DFT results

compound  symmetry  functional  remark  result
Ag3SbS2TeSe  P1  PBEsol  -  GH 10.76 GPa; Young's modulus (Voigt–Reuss–Hill average) 28.52 GPa; largest normal-mode wavenumber at the simulation cell's Brillouin-zone center 315.1 cm⁻¹; energy relative to the composition-weighted average of Ag3SbS2Se2 and Ag3SbS2Te2 in their C2 forms 2.735 meV/atom; νH 0.325; aggregate compressional wave velocity VP 2.678 km/s
In2Ga3As2Sb3  R3m  PBEsol  -  GH 26.78 GPa; Young's modulus (Voigt–Reuss–Hill average) 68.53 GPa; elastic constant C11 89.82 GPa; elastic constant C12 34.58 GPa; elastic constant C13 28.80 GPa; elastic constant C33 102.8 GPa
monoclinic In6BiSb2Te2Se  C2/m  PET-MAD-S 1.6 (machine-learned potential)  -  GH 26.40 GPa; Young's modulus (Voigt–Reuss–Hill average) 67.30 GPa; largest normal-mode wavenumber at the simulation cell's Brillouin-zone center 140.3 cm⁻¹; νH 0.275; aggregate compressional wave velocity VP 3.449 km/s; polycrystalline shear wave velocity 1.923 km/s
rhombohedral Sr2AuO2Br  R-3m  PBEsol  -  GH 17.73 GPa; Young's modulus (Voigt–Reuss–Hill average) 47.80 GPa; elastic constant C11 82.97 GPa; elastic constant C12 45.18 GPa; elastic constant C13 33.31 GPa
orthorhombic VMoSi2  Pmm2  PET-MAD-S 1.6 (machine-learned potential)  doubtful: it relaxed to a cell whose proportions differ from the given one's by over 8%  GH 72.96 GPa; Young's modulus (Voigt–Reuss–Hill average) 193.3 GPa; νH 0.325; aggregate compressional wave velocity VP 6.749 km/s; polycrystalline shear wave velocity 3.436 km/s; Debye temperature derived from elastic moduli 479.8 K
Ti2Hf2CN3  Imm2  PET-OMat-S (machine-learned potential)  -  GH 154.8 GPa; Young's modulus (Voigt–Reuss–Hill average) 386.5 GPa; νH 0.248; aggregate compressional wave velocity VP 6.936 km/s; polycrystalline shear wave velocity 4.016 km/s; Debye temperature derived from elastic moduli 597.5 K
Ga3SeP2  Immm  PET-OMat-S (machine-learned potential)  -  GH 39.53 GPa; Young's modulus (Voigt–Reuss–Hill average) 100.7 GPa; νH 0.273; aggregate compressional wave velocity VP 4.879 km/s; polycrystalline shear wave velocity 2.725 km/s; Debye temperature derived from elastic moduli 343.4 K
triclinic Al5Ge3  P1  MACE-MPA-0 (machine-learned potential)  -  GH 13.89 GPa; Young's modulus (Voigt–Reuss–Hill average) 37.74 GPa; νH 0.359; aggregate compressional wave velocity VP 4.241 km/s; polycrystalline shear wave velocity 1.991 km/s; Debye temperature derived from elastic moduli 242.2 K
monoclinic PbZn3Se2STe  Cm  PET-MAD-S 1.6 (machine-learned potential)  -  GH 17.34 GPa; Young's modulus (Voigt–Reuss–Hill average) 46.14 GPa; νH 0.331; aggregate compressional wave velocity VP 3.443 km/s; polycrystalline shear wave velocity 1.732 km/s; Debye temperature derived from elastic moduli 195.5 K
monoclinic InSeO3F  P21/m  SevenNet-l3i5 (machine-learned potential)  doubtful: the cell is unstable against strain in DFT  GH 20.25 GPa; Young's modulus (Voigt–Reuss–Hill average) 55.37 GPa; νH 0.367; aggregate compressional wave velocity VP 4.595 km/s; polycrystalline shear wave velocity 2.104 km/s; Debye temperature derived from elastic moduli 281.4 K
cubic Ir7Cd  Fm-3m  PBEsol  -  GH 173.8 GPa; Young's modulus (Voigt–Reuss–Hill average) 444.3 GPa; elastic constant C11 494.9 GPa; elastic constant C12 253.5 GPa; elastic constant C44 221.8 GPa; νH 0.278
Mg3Nb2O8  C2/m  MACE-MPA-0 (machine-learned potential)  -  GH 52.93 GPa; Young's modulus (Voigt–Reuss–Hill average) 135.8 GPa; νH 0.283; aggregate compressional wave velocity VP 6.617 km/s; polycrystalline shear wave velocity 3.643 km/s; Debye temperature derived from elastic moduli 522.5 K
Sc5AlSb6  R3  MACE-MPA-0 (machine-learned potential)  -  GH 12.50 GPa; Young's modulus (Voigt–Reuss–Hill average) 34.65 GPa; elastic constant C11 68.10 GPa; elastic constant C12 53.38 GPa; elastic constant C13 30.89 GPa; elastic constant C33 89.66 GPa
MoNbRuCu  P2/m  MACE-MPA-0 (machine-learned potential)  -  GH 60.16 GPa; Young's modulus (Voigt–Reuss–Hill average) 165.8 GPa; νH 0.378; aggregate compressional wave velocity VP 5.596 km/s; polycrystalline shear wave velocity 2.479 km/s; Debye temperature derived from elastic moduli 337.8 K
rhombohedral LiBaSrO6I  R3  r²SCAN  doubtful: the cell is unstable against strain in DFT  GH 52.65 GPa; Young's modulus (Voigt–Reuss–Hill average) 132.6 GPa; νH 0.259; aggregate compressional wave velocity VP 5.296 km/s; polycrystalline shear wave velocity 3.021 km/s; Debye temperature derived from elastic moduli 424.1 K
orthorhombic SnGeSi2O8  Immm  PET-OMat-S (machine-learned potential)  -  GH 130.3 GPa; Young's modulus (Voigt–Reuss–Hill average) 327.3 GPa; νH 0.256; aggregate compressional wave velocity VP 8.552 km/s; polycrystalline shear wave velocity 4.898 km/s; Debye temperature derived from elastic moduli 763.2 K